When non-crystalline La0.31Te0.69Ox is calculated with DFT (r2SCAN) (remark: a learned potential made the glass), the DC dielectric constant is 18.4.
We ran DFT (r2SCAN) on amorphous La36Hf34Mg30 oxide (remark: a learned potential made the glass) and found that its DC dielectric constant is 19.9.
We ran DFT (r2SCAN) on non-crystalline Ta0.68Ba0.21Bi0.11Ox (remark: a learned potential made the glass) and found that its DC dielectric constant is 19.6.
When non-crystalline Al0.56K0.26Si0.18Ox is calculated with DFT (r2SCAN) (remark: a learned potential made the glass), the DC dielectric constant is 6.80.
When non-crystalline Si0.5B0.25Ti0.25Ox is calculated with DFT (r2SCAN) (remark: a learned potential made the glass), the DC dielectric constant is 5.46.
We ran DFT (r2SCAN) on non-crystalline Se0.68As0.32 (remark: a learned potential made the glass) and found that its DC dielectric constant is 10.9.
When non-crystalline Zn0.77Ga0.23Ox is calculated with DFT (r2SCAN) (remark: a learned potential made the glass), the DC dielectric constant is 11.6.
When non-crystalline Y0.86Nb0.14Ox is calculated with DFT (r2SCAN) (remark: a learned potential made the glass), the DC dielectric constant is 19.3.
We ran DFT (r2SCAN) on non-crystalline Ti0.62Zr0.24Al0.07Si0.07Ox (remark: a learned potential made the glass) and found that its DC dielectric constant is 23.9.
When amorphous In60Al24Ge16 oxide is calculated with DFT (r2SCAN) (remark: a learned potential made the glass), the DC dielectric constant is 13.5.
We ran DFT (r2SCAN) on amorphous As23Sb19Se58 (remark: a learned potential made the glass) and found that its DC dielectric constant is 18.4.
We ran DFT (r2SCAN) on amorphous Zr57Si43 oxynitride with 32% N (remark: a learned potential made the glass) and found that its DC dielectric constant is 17.2.
When amorphous Al66Y34 oxide is calculated with DFT (r2SCAN) (remark: a learned potential made the glass), the DC dielectric constant is 13.1.
We ran DFT (r2SCAN) on amorphous Al51Si28Zr14Hf7 oxynitride with 35% N (remark: a learned potential made the glass) and found that its DC dielectric constant is 12.0.
We ran DFT (r2SCAN) on amorphous Si58Ca33Zr9 oxide (remark: a learned potential made the glass) and found that its DC dielectric constant is 8.07.
When non-crystalline Se0.59As0.19Ga0.13In0.09 is calculated with DFT (r2SCAN) (remark: a learned potential made the glass), the DC dielectric constant is 12.6.
We ran DFT (r2SCAN) on non-crystalline SiBNH (atomic ratio Si:B:N:H = 33:26:19:22, 2.500 g/cc) (remark: a learned potential made the glass) and found that its DC dielectric constant is 13.3.
When amorphous Sn56Al16Zn16Hf12 oxide is calculated with DFT (r2SCAN) (remark: a learned potential made the glass), the DC dielectric constant is 15.0.
We ran DFT (r2SCAN) on non-crystalline silicon zirconium oxynitride (Si0.95Zr0.05O1.381N0.413) (remark: a learned potential made the glass) and found that its DC dielectric constant is 5.40.
When non-crystalline indium tin oxide (In0.89Sn0.11O1.555) is calculated with DFT (r2SCAN) (remark: a learned potential made the glass), the DC dielectric constant is 15.6.
When non-crystalline zirconium silicon hafnium oxynitride (Zr0.64Si0.2Hf0.16O1.581N0.279) is calculated with DFT (r2SCAN) (remark: a learned potential made the glass), the DC dielectric constant is 19.0.
We ran DFT (r2SCAN) on non-crystalline silicon magnesium oxynitride (Si0.72Mg0.28O0.86N0.573) (remark: a learned potential made the glass) and found that its DC dielectric constant is 7.74.
When non-crystalline tin indium zinc oxide (In/(Sn+In+Zn) = 0.26, Zn/(Sn+In+Zn) = 0.1) is calculated with DFT (r2SCAN) (remark: a learned potential made the glass), the DC dielectric constant is 15.4.
When non-crystalline Se0.44As0.31Ge0.25 is calculated with DFT (r2SCAN) (remark: a learned potential made the glass), the DC dielectric constant is 12.1.
When non-crystalline La0.51Ti0.49Ox is calculated with DFT (r2SCAN) (remark: a learned potential made the glass), the DC dielectric constant is 23.8.
When amorphous B55N23H22 at 2.413 g/cm³ is calculated with DFT (r2SCAN) (remark: a learned potential made the glass), the DC dielectric constant is 9.11.
When non-crystalline ZrHfGeOx (Zr:Hf:Ge = 63:26:11) is calculated with DFT (r2SCAN) (remark: a learned potential made the glass), the DC dielectric constant is 19.8.
When non-crystalline Te0.38Se0.35Ge0.21Sn0.06 is calculated with DFT (r2SCAN) (remark: a learned potential made the glass), the DC dielectric constant is 18.4.
We ran DFT (r2SCAN) on non-crystalline Sb0.51S0.36Se0.13 (remark: a learned potential made the glass) and found that its DC dielectric constant is 24.6.
When non-crystalline Ta0.54Si0.25Zr0.21Ox is calculated with DFT (r2SCAN) (remark: a learned potential made the glass), the DC dielectric constant is 13.6.
When non-crystalline aluminum scandium oxide (Sc/(Al+Sc) = 0.17) is calculated with DFT (r2SCAN) (remark: a learned potential made the glass), the DC dielectric constant is 9.74.
When non-crystalline Si0.5Y0.4Ca0.1Ox is calculated with DFT (r2SCAN) (remark: a learned potential made the glass), the DC dielectric constant is 10.5.